First-principles data

Calculations on the H_i–Mg_Ga complex in wurtzite gallium nitride (charge 0, Cs symmetry, atom: the defect's H, with 1 N as neighbours) with r2SCAN yield a maximum eigenvalue of the atom's 3×3 on-site Hessian block (all other atoms frozen) of 38.1 eV/Å², a self-force constant along the middle principal axis with the rest of the lattice frozen of 3.76 eV/Å², an on-site IFC (softest axis, other atoms fixed) of 3.56 eV/Å² and a H − D isotopic difference in harmonic zero-point vibrational energy (ZPVE) of 92 meV. Calculations on B on Si's site next to B on Si's site in alpha-quartz SiO2 (space group P3221) (charge -1, C1 symmetry, atom: the defect's B with the shorter distance to its nearest O, with 4 O as neighbours) with r2SCAN yield a maximum eigenvalue of the atom's 3×3 on-site Hessian block (all other atoms frozen) of 34.5 eV/Å², a self-force constant along the middle principal axis with the rest of the lattice frozen of 28.3 eV/Å² and an on-site IFC (softest axis, other atoms fixed) of 14.7 eV/Å². Calculations on C on O's site next to C on O's site in monoclinic HfO2 (space group P21/c) (charge -2, at a 4-fold site of O and a 3-fold site of O, C1 symmetry, atom: one of the defect's two C, with 1 C and 4 Hf as neighbours) with r2SCAN yield a maximum eigenvalue of the atom's 3×3 on-site Hessian block (all other atoms frozen) of 25.9 eV/Å², a self-force constant along the middle principal axis with the rest of the lattice frozen of 24.8 eV/Å² and an on-site IFC (softest axis, other atoms fixed) of 13.7 eV/Å². Calculations on the V_In–Si_In complex in zinc-blende indium phosphide (space group No. 216) (charge -2, Cs symmetry, atom: the defect's Si, with 4 P as neighbours) with r2SCAN (remark: further local modes may be missing) yield a maximum eigenvalue of the atom's 3×3 on-site Hessian block (all other atoms frozen) of 13.6 eV/Å², a self-force constant along the middle principal axis with the rest of the lattice frozen of 10.8 eV/Å² and an on-site IFC (softest axis, other atoms fixed) of 10.6 eV/Å². With r2SCAN, we obtain for the F_C–C_Si complex in 4H-silicon carbide (4H polytype, charge +3, Cs symmetry, atom: the defect's F, with 3 Si as neighbours) a maximum eigenvalue of the atom's 3×3 on-site Hessian block (all other atoms frozen) of 6.60 eV/Å², a self-force constant along the middle principal axis with the rest of the lattice frozen of 4.12 eV/Å² and an on-site IFC (softest axis, other atoms fixed) of 3.73 eV/Å². Calculations on the N_i–N_i complex in c-silicon (charge 0, C2h symmetry, atom: one of the defect's two N, with 3 Si as neighbours) with r2SCAN yield a maximum eigenvalue of the atom's 3×3 on-site Hessian block (all other atoms frozen) of 47.4 eV/Å², a self-force constant along the middle principal axis with the rest of the lattice frozen of 22.1 eV/Å² and an on-site IFC (softest axis, other atoms fixed) of 4.42 eV/Å². Calculations on the P_Si–Mg_Si complex in β-silicon nitride (charge 0, C1 symmetry, atom: the defect's P, with 4 N as neighbours) with r2SCAN yield a maximum eigenvalue of the atom's 3×3 on-site Hessian block (all other atoms frozen) of 61.9 eV/Å², a self-force constant along the middle principal axis with the rest of the lattice frozen of 42.8 eV/Å² and an on-site IFC (softest axis, other atoms fixed) of 36.1 eV/Å². With r2SCAN, we obtain for the O_i–H_i complex in zinc-blende GeSi (an ordered alloy, charge +1, C1 symmetry, atom: the defect's O, with 1 H, 1 Si and 1 Ge as neighbours) (remark: further local modes may be missing) a maximum eigenvalue of the atom's 3×3 on-site Hessian block (all other atoms frozen) of 48.2 eV/Å², a self-force constant along the middle principal axis with the rest of the lattice frozen of 28.7 eV/Å² and an on-site IFC (softest axis, other atoms fixed) of 1.71 eV/Å².